Computed values

We ran r2SCAN-D4//ωB97X-D3(BJ) on the gas-phase dissociation BMe2(OSiH3) → BMe(OSiH3) + CH3 (remark: not checked against measurements) and found that its bond strength (BDE, 0 K) is 4.03 eV.
We ran PBE0-D3(BJ)//ωB97X-D3(BJ) on AlOF → AlF + O (gas phase) (remark: not checked against measurements) and found that its bond strength (BDE, 0 K) is 3.96 eV.
When the removal of N₂ from gaseous Ru(CO)₄(N₂) to leave Ru(CO)₄ is calculated with r2SCAN-D4//ωB97X-D3(BJ) (remark: not checked against measurements), the bond strength (BDE, 0 K) is 0.44 eV.
We ran B2GP-PLYP-D3(BJ)//ωB97X-D3(BJ) on the loss of one As atom from As(CF₃) to give CF₃ in the gas phase (remark: not checked against measurements) and found that its bond strength (BDE, 0 K) is 2.26 eV.
We ran ωB97M-V//ωB97X-D3(BJ) on the gas-phase dissociation iBu → C3H6 + CH3 (parent molecule: isobutyl radical) (remark: not checked against measurements) and found that its bond strength (BDE, 0 K) is 0.92 eV.
When the gas-phase dissociation ZnMe(StBu) → ZnMe + StBu is calculated with r2SCAN-D4//ωB97X-D3(BJ) (remark: not checked against measurements), the bond strength (BDE, 0 K) is 3.41 eV.
When the gas-phase dissociation WO2H(OiPr) → W(O)H(OiPr) + O is calculated with r2SCAN-D4//ωB97X-D3(BJ) (remark: not checked against measurements), the bond strength (BDE, 0 K) is 7.64 eV.
We ran B2GP-PLYP-D3(BJ)//ωB97X-D3(BJ) on NbOCl₂ → NbCl₂ + O (gas phase) (remark: not checked against measurements) and found that its bond strength (BDE, 0 K) is 7.52 eV.
When the gas-phase dissociation HfCp(NH2)3 → HfCp(NH2)2 + NH2 is calculated with r2SCAN-D4//ωB97X-D3(BJ) (remark: not checked against measurements), the bond strength (BDE, 0 K) is 4.18 eV.
We ran r2SCAN-D4//ωB97X-D3(BJ) on the gas-phase dissociation Ir(OMe)3 → Ir(OMe)2 + OCH3 (remark: not checked against measurements; a ground state's spin is unsure) and found that its bond strength (BDE, 0 K) is 2.81 eV.
When OF₂ → OF + F (gas phase) is calculated with B2GP-PLYP-D3(BJ)//ωB97X-D3(BJ) (remark: not checked against measurements), the bond strength (BDE, 0 K) is 1.47 eV.
When the gas-phase dissociation Ga(Me-amd) → Ga + Me-amd (Me-amd: N,N'-dimethylacetamidinato) is calculated with PBE0-D3(BJ)//ωB97X-D3(BJ) (remark: not checked against measurements), the bond strength (BDE, 0 K) is 3.56 eV.
When the gas-phase dissociation Mo(C2H4)(CO)2 → Mo(CO)2 + C2H4 is calculated with r2SCAN-D4//ωB97X-D3(BJ) (remark: not checked against measurements; a ground state's spin is unsure), the bond strength (BDE, 0 K) is 1.99 eV.
We ran ωB97M-V//ωB97X-D3(BJ) on ZrH₃(SH) → ZrH₂(SH) + H (gas phase) (remark: not checked against measurements) and found that its bond strength (BDE, 0 K) is 3.05 eV.
When the reaction WBr(g) → W(g) + Br(g) is calculated with CCSD(T)//ωB97X-D3(BJ) (remark: not checked against measurements; a ground state's spin is unsure), the bond strength (BDE, 0 K) is 3.53 eV.
We ran B2GP-PLYP-D3(BJ)//ωB97X-D3(BJ) on AsH(SiH₃) → As(SiH₃) + H (gas phase) (remark: not checked against measurements) and found that its bond strength (BDE, 0 K) is 2.84 eV.
We ran CCSD(T)//ωB97X-D3(BJ) on the gas-phase dissociation CFClBrI → CFClBr + I (remark: not checked against measurements) and found that its bond strength (BDE, 0 K) is 1.85 eV.
We ran r2SCAN-D4//ωB97X-D3(BJ) on the gas-phase dissociation IrF3(OH) → IrF2(OH) + F (remark: not checked against measurements) and found that its bond strength (BDE, 0 K) is 4.14 eV.
When the gas-phase dissociation InCl3(py) → InCl2(py) + Cl (py: pyridine) is calculated with r2SCAN-D4//ωB97X-D3(BJ) (remark: not checked against measurements), the bond strength (BDE, 0 K) is 3.95 eV.
We ran CCSD(T)//ωB97X-D3(BJ) on RuO₂Br₂ → RuOBr₂ + O (gas phase) (remark: not checked against measurements; some of this molecule's thresholds have a large triples correction; a ground state's spin is unsure; spin-contaminated) and found that its bond strength (BDE, 0 K) is 4.06 eV.
When the gas-phase dissociation SiCl(OH)3 → Si(OH)3 + Cl is calculated with PBE0-D3(BJ)//ωB97X-D3(BJ) (remark: not checked against measurements), the bond strength (BDE, 0 K) is 4.96 eV.
When symmetric cleavage of the isolated [InH₃]2 dimer into two neutral InH₃ units is calculated with PBE0-D3(BJ)//ωB97X-D3(BJ) (remark: not checked against measurements), the bond strength (BDE, 0 K) is 0.97 eV.
We ran ωB97M-V//ωB97X-D3(BJ) on NbH₅ → NbH₄ + H (gas phase) (remark: not checked against measurements) and found that its bond strength (BDE, 0 K) is 2.32 eV.
When the gas-phase dissociation BH(NMe2)2 → B(NMe2)2 + H is calculated with ωB97M-V//ωB97X-D3(BJ) (remark: not checked against measurements), the bond strength (BDE, 0 K) is 4.57 eV.